{"compound": "Fr4Ca3Cl10", "space_group": "I4/mmm", "method": "r²SCAN+rVV10", "electron density of states mass [m_e]": 0.50, "effective density of conduction states at 300 K [per cm³]": 8.8e+18, "distance to the next conduction band [eV]": 0.45, "hole mass [m_e]": 6.2, "hole density of states mass [m_e]": 10, "effective density of valence states at 300 K [per cm³]": 8.2e+20}
{"compound": "AlMgY3S7", "space_group": "P63", "method": "r²SCAN", "electron density of states mass [m_e]": 4.0, "effective density of conduction states at 300 K [per cm³]": 2e+20, "distance to the next conduction band [eV]": 0.00, "hole mass [m_e]": 1.1, "hole density of states mass [m_e]": 1.6, "effective density of valence states at 300 K [per cm³]": 5.1e+19}
{"compound": "Ca11Si4O18S", "space_group": "I4/mmm", "method": "r²SCAN", "electron density of states mass [m_e]": 0.48, "effective density of conduction states at 300 K [per cm³]": 8.2e+18, "distance to the next conduction band [eV]": 1.08, "hole mass [m_e]": 1.5, "hole density of states mass [m_e]": 5.9, "effective density of valence states at 300 K [per cm³]": 3.6e+20}
{"compound": "Y2NaKCl8", "space_group": "P2/m", "method": "r²SCAN+rVV10", "electron density of states mass [m_e]": 3.9, "effective density of conduction states at 300 K [per cm³]": 1.9e+20, "distance to the next conduction band [eV]": 0.53, "hole mass [m_e]": 13, "hole density of states mass [m_e]": 17, "effective density of valence states at 300 K [per cm³]": 1.8e+21}
{"compound": "Y2Ba3F12", "space_group": "P4/mbm", "method": "r²SCAN", "electron density of states mass [m_e]": 1.1, "effective density of conduction states at 300 K [per cm³]": 2.8e+19, "distance to the next conduction band [eV]": 0.23, "hole mass [m_e]": 16, "hole density of states mass [m_e]": 12, "effective density of valence states at 300 K [per cm³]": 1.1e+21}
{"compound": "KAs", "space_group": "P212121", "method": "r²SCAN+rVV10", "electron density of states mass [m_e]": 0.62, "effective density of conduction states at 300 K [per cm³]": 1.2e+19, "distance to the next conduction band [eV]": 0.41, "hole mass [m_e]": 1.0, "hole density of states mass [m_e]": 1.7, "effective density of valence states at 300 K [per cm³]": 5.3e+19}
{"compound": "Pu2TlRb3O9", "space_group": "P-3m1", "method": "r²SCAN", "electron density of states mass [m_e]": 6.6, "effective density of conduction states at 300 K [per cm³]": 4.3e+20, "distance to the next conduction band of its spin [eV]": 0.00, "hole mass [m_e]": 2.4, "hole density of states mass [m_e]": 3.2, "effective density of valence states at 300 K [per cm³]": 1.4e+20}
{"compound": "KRbSiS3", "space_group": "C2/m", "method": "r²SCAN+rVV10", "electron density of states mass [m_e]": 1.1, "effective density of conduction states at 300 K [per cm³]": 3e+19, "distance to the next conduction band [eV]": 0.88, "hole mass [m_e]": 4.4, "hole density of states mass [m_e]": 4.1, "effective density of valence states at 300 K [per cm³]": 2.1e+20}